Computed values

[r2SCAN] RuNiCoGa (F4̄3m): atomic volume = 12.2 Å3/atom
[HSE06] YMn₃In₉ (C2/m): magnetic moment per atom = 0.84 μ_B/atom
[DSH] BaSrNb₄O₁₂ (P2/m), +2.4% biaxial strain in (100), no Poisson relaxation: computed direct gap Eg,dir = 5.379 eV; vs experimental value: unstrained Ba0.5Sr0.5Nb2O6 (alloy, P4bm): smallest direct gap 4.4 eV (photoelectrolysis quantum efficiency)
[PET-OMAD-S (machine-learned potential)] Sc4SeS3 (Cmmm): arithmetic mean of the Voigt and Reuss shear moduli = 52.89 GPa, Young's modulus E in the Hill approximation = 134.0 GPa, Voigt-Reuss-Hill Poisson ratio ν_VRH = 0.267, longitudinal sound velocity vl (polycrystalline) = 6.317 km s⁻¹, shear sound speed (polycrystalline) = 3.563 km s⁻¹, elastic-constant Debye temperature TD = 452.9 K
[vdW-DF-C09] Cd₄Mg₃ZnS₂Te₆ (Cm): computed direct gap Eg,dir = 0.993 eV
[HSE06] LiCa₂RuO₆ (I4/m): density of electronic states g(E) within roughly 0.2 eV on either side of the Fermi level = 0.227 states/eV per atom, spin polarization near the Fermi level = 100 %, maximum local spin moment = 0.662 μB
[PBEsol] CsH (Pm-3m), +3% biaxial strain in the (111) plane: effective mass of electrons = 0.39 mₑ
[HSE06] Ba₄Sr₃MgGe₄ (Pm), fixed Ba₄Sr₃MgSi₄ cell: mean NN distance = 3.212 Å, average distance from the Ge site to its first coordination shell = 3.352 Å
[v2-sregTM] Mg₃IrO₆ (R3̄) (remark: doubtful: a missing or small moment may come from starting with too little spin, or none): density of electronic states g(E) within roughly 0.4 eV on either side of the Fermi level = 0.623 states/eV per atom
[HSE06] Fe7Ni3 (C2/m), +2% uniaxial strain along [001], other dimensions held: magnetic moment per atom = 2.29 μ_B/atom; vs experimental value: unstrained Fe0.7Ni0.3 (alloy, fcc, Fm-3m): saturation moment per atom 1.16 μB (powder, 5 K, 5 μm single-crystal particles, magnetization curve extrapolation)
[PBEsol] NiTiO3 (R32), R32 order with 12% unlike pairs: formation energy = -2.09 eV atom⁻¹; vs experimental value: NiTiO3 (R-3): formation enthalpy -1202.4 kJ/mol (298 K)
[HSE06] CaReF₆ (R3̄m) (remark: doubtful: two programs disagree under PBEsol): effective mass of electrons = 4.91 mₑ
[PBEsol] BaCa₄Bi₂O₂ (Pmm2) (remark: without LO-TO splitting): ω_max(Γ) = 421 cm^-1
[vdW-DF-C09] Ti₄Ru₂NiAl₉ (P4mm): density of electronic states g(E) within roughly 0.4 eV on either side of the Fermi level = 0.695 states/eV per atom
[PBEsol] KZnBi (P4/nmm): C44 = 8.19 GPa, Voigt-Reuss-Hill Poisson ratio ν_VRH = 0.286, longitudinal sound velocity vl (polycrystalline) = 2.517 km s⁻¹, shear sound speed (polycrystalline) = 1.377 km s⁻¹, elastic-constant Debye temperature TD = 147.2 K
[vdW-DF] CrInO₄ (P3̄m1) (remark: doubtful): direction-averaged hole mass mh (harmonic mean) = 4.088 mₑ
[PBEsol] YRu₃AlSn (P6/mmm): density of electronic states g(E) within roughly 0.4 eV on either side of the Fermi level = 1.106 states/eV per atom, configurational energy (P6̄m2 ordering taken as zero) = 1.985 meV/atom
[r2SCAN] KCu₄As₃ (P4/mmm): density of electronic states g(E) within roughly 0.2 eV on either side of the Fermi level = 0.493 states/eV per atom
[r2SCAN] GaBiO₄ (Cmmm): formation energy = -1.38 eV atom⁻¹
[PBEsol] Nb₄InGaC₂ (P6̄m2): density of electronic states g(E) within roughly 0.2 eV on either side of the Fermi level = 0.431 states/eV per atom
[MS-B86bl] FePd₃Ni₄ (Immm): magnetic moment per atom = 0.93 μ_B/atom
[PBEsol] KRb₃Li₄Te₄ (I4mm), -1.5% biaxial strain in (001), no Poisson relaxation (remark: doubtful): direction-averaged hole mass mh (harmonic mean) = 0.721 mₑ
[optPBE-vdW] V₄Os₃Co (P4/mmm) (remark: doubtful: it includes the strain energy of another functional's geometry): formation energy = -0.21 eV atom⁻¹
[rev-vdW-DF2] NbS₂ (P6₃/mmc): atomic volume = 18.8 Å3/atom